Simulation summary

Hf impurity at the (101̄2) symmetric tilt boundary with [12̄10] tilt axis in hexagonal close-packed Ru, substituting on the most open Ru site, one solute atom per 0.69 nm² | DFT-r2SCAN (remark: this method missed its lab check) | dopant or impurity segregation energy, bulk Ru substitutional site as zero (negative if trapped): -0.87 eV